First-principles data

HSE06-D3(BJ)//r²SCAN+rVV10 gives the reaction Ni* + 2 Cl* + 2 PEt3(g) → Ni vacancy + NiCl2(PEt3)2(g) at a top Ni atom (originally bonded to 5 Cl) on (10$\bar{1}$4)-oriented NiCl$_{2}$ surface (1.44 nm² cell) (remark: not checked against measurements; another spin state is close in energy) an overall reaction energy, normalised to the number of atoms removed of 0.09 eV.